Within r2SCAN+rVV10, C<sub>20</sub>H<sub>28</sub>N<sub>6</sub>O<sub>6</sub>S<sub>2</sub> (P-1) is found to have an electron effective mass of 15.00 m_0.

CsLiS (cesium lithium sulfide) (P4/nmm) was studied in r2SCAN+rVV10, where its electron effective mass equals 0.72 m_0.

Na<sub>2</sub>Pb<sub>2</sub>InBr<sub>7</sub> (sodium lead indium bromide) (Imm2) was studied in r2SCAN+rVV10, where its electron effective mass equals 0.32 m_0.

Within r2SCAN+rVV10, Tl<sub>4</sub>Bi<sub>2</sub>S<sub>5</sub> (thallium bismuth sulfide) (Pnma) is found to have an electron effective mass of 0.28 m_0.

MgNiCo3O8 (R-3m) was studied in r2SCAN+U, where its electron effective mass equals 6.40 m_0.

AgPbSeF (P4/nmm) was studied in DFT (r2SCAN), where its electron effective mass equals 0.74 m_0.

Within DFT (r2SCAN), Zn3SeS2 (Cc) is found to have an electron effective mass of 0.18 m_0.

Ra<sub>5</sub>SrO<sub>6</sub> (radium strontium oxide) (C2/m) was studied in DFT (r2SCAN), where its electron effective mass equals 0.52 m_0.

BaLaCuTeSe<sub>2</sub> (Pnma) was studied in r2SCAN+rVV10, where its electron effective mass equals 0.74 m_0.

ordered Ba<sub>0.75</sub>Ca<sub>0.25</sub>F<sub>2</sub> (I4/mmm) was studied in DFT (r2SCAN), where its electron effective mass equals 0.88 m_0.

Tl<sub>3</sub>CuCd<sub>2</sub>F<sub>9</sub> (thallium copper cadmium fluoride) (C2/m) was studied in DFT (r2SCAN), where its electron effective mass equals 2.60 m_0.

WFeSi (tungsten iron silicide) (F-43m) was studied in DFT (r2SCAN), where its electron effective mass equals 0.17 m_0.